DFT results

SrCa5Cd2O8 (Cmmm) by r2SCAN => E_form -2.69 eV/atom
BiInTe (Pnma) by r²SCAN+rVV10 => E_form -0.30 eV/atom
K3Mn2Si2O8 (P-4) by r²SCAN+U => E_form -2.45 eV/atom
KNa11Rh6F36 (P321) by r2SCAN => E_form -2.36 eV/atom
NbXeF7 (P2_1/c) by r²SCAN+rVV10 => E_form -2.46 eV/atom
W7SbO24 (P-1) by r²SCAN+U => E_form -2.05 eV/atom
Ta4SeS (P4/nmm) by LDA => E_form -0.58 eV/atom
RhTi23O48 (Cm) by r²SCAN+U => E_form -3.18 eV/atom
Li47MoO24 (Pm) by r2SCAN => E_form -1.80 eV/atom
Sc3V6C8 (P31m) by r2SCAN => E_form -0.63 eV/atom
TiAs2O7 (P21/c) by HSE06 => E_form -1.82 eV/atom
Sr3PbTeSe3 (Pm-3m) by r²SCAN+rVV10 => E_form -1.83 eV/atom
Ca2In2O5 (Pnma) by HSE06 => E_form -2.20 eV/atom
CsKMg2F6 (Cmcm) by r²SCAN+rVV10 => E_form -3.56 eV/atom
Na12Ag3GaCl16 (Im-3m) by r²SCAN+rVV10 => E_form -1.78 eV/atom
Ta2TeSe2 (P2_1/m) by r2SCAN => E_form -0.71 eV/atom
Li18Cd11Sn9SbHS39 (P1) by r2SCAN => E_form -0.94 eV/atom
Ti3SiN2 (P6_3/mmc) by r2SCAN => E_form -1.52 eV/atom
Cs6KCaV2SbO8 (P63/mmc) by r2SCAN => E_form -2.17 eV/atom
NbNi3 (P6_3/mmc) by r2SCAN => E_form -0.27 eV/atom [observed: NbNi3 (δ): formation enthalpy = -130 kJ/mol, or -0.33 eV/atom]
Ta2FeNiGe2 (Pmn2_1) by r2SCAN => E_form -0.35 eV/atom
Fe(NO3)2 (P2_1/c) by r²SCAN+U+rVV10 => E_form -0.66 eV/atom
Ba2La5As2Se3S2 (I4/mmm) by PBEsol => E_form -1.94 eV/atom
Ba3YIn2O4 (P21/m) by r2SCAN => E_form -2.43 eV/atom